DFT results

crystal; symmetry; case; method; result
HfBa2S4; I4/mmm, #139; gap: HSE06, wavelength: 589, thickness: 500; r²SCAN with spin-orbit coupling, by independent particles and with the shift to HSE06's gap; "spread of the onset of absorption between polarisations with spin-orbit coupling 0.87 eV; limiting solar efficiency of a film 500 nm thick with spin-orbit coupling 18.9 %; electronic permittivity by independent particles with spin-orbit coupling 6.07"
Sb4O5; Imm2; gap: HSE06, wavelength: 589, thickness: 500; r²SCAN with spin-orbit coupling, by independent particles and with the shift to HSE06's gap; "spread of the onset of absorption between polarisations with spin-orbit coupling 0.01 eV; absorption coefficient at 589 nm with spin-orbit coupling 0.00 per μm; limiting solar efficiency of a film 500 nm thick with spin-orbit coupling 3.3 %; electronic permittivity by independent particles with spin-orbit coupling 4.68; Abbe number with spin-orbit coupling 10.1"
orthorhombic Bi2Se3; Pnma; gap: G0W0, wavelength: 589, thickness: 500; r²SCAN with spin-orbit coupling, by independent particles and with the shift to G0W0's gap; "spread of the onset of absorption between polarisations with spin-orbit coupling 0.15 eV; absorption coefficient at 589 nm with spin-orbit coupling 43.95 per μm; limiting solar efficiency of a film 500 nm thick with spin-orbit coupling 31.4 %; electronic permittivity by independent particles with spin-orbit coupling 17.36"
Sn2LuCsO6; Cmcm, #63; gap: HSE06, wavelength: 589, thickness: 500; r²SCAN with spin-orbit coupling, by independent particles and with the shift to HSE06's gap; "spread of the onset of absorption between polarisations with spin-orbit coupling 0.01 eV; absorption coefficient at 589 nm with spin-orbit coupling 0.00 per μm; electronic permittivity by independent particles with spin-orbit coupling 2.93; Abbe number with spin-orbit coupling 37.8"
AgYBaTe3; Cmcm, #63; gap: HSE06, wavelength: 589, thickness: 500; r²SCAN with spin-orbit coupling, by independent particles and with the shift to HSE06's gap; "spread of the onset of absorption between polarisations with spin-orbit coupling 0.83 eV; limiting solar efficiency of a film 500 nm thick with spin-orbit coupling 16.6 %; electronic permittivity by independent particles with spin-orbit coupling 7.91"
RaTeI; P4bm, #100; gap: HSE06, wavelength: 589, thickness: 500; r²SCAN with spin-orbit coupling, by independent particles and with the shift to HSE06's gap; "spread of the onset of absorption between polarisations with spin-orbit coupling 1.51 eV; limiting solar efficiency of a film 500 nm thick with spin-orbit coupling 31.0 %; electronic permittivity by independent particles with spin-orbit coupling 7.56"
Sr4Al6O12Te; I-43m; gap: HSE06, wavelength: 589, thickness: 500; r²SCAN with spin-orbit coupling, by independent particles and with the shift to HSE06's gap; "spread of the onset of absorption between polarisations with spin-orbit coupling 0.00 eV; absorption coefficient at 589 nm with spin-orbit coupling 0.00 per μm; electronic permittivity by independent particles with spin-orbit coupling 2.96; Abbe number with spin-orbit coupling 20.8"